We ran r²SCAN on CsCuSe2(001) surface (Pmmm, #47) and found that its WF is 2.86 eV.

We ran r²SCAN+rVV10 on AuTh4Se3 (I4/mmm, #139) and found that its incompressibility is 105 GPa.

When double perovskite NaLa2TaO6 is calculated with r²SCAN with the gap of HSE06, with independent particles, the max. principal optical refractive index extrapolated to zero photon energy is 2.01 and the single-oscillator energy E0 is 9.8 eV.

When Mg5In3(110) surface (Fmmm, #69) is calculated with r²SCAN+rVV10, the E_surf is 0.65 J/m^2.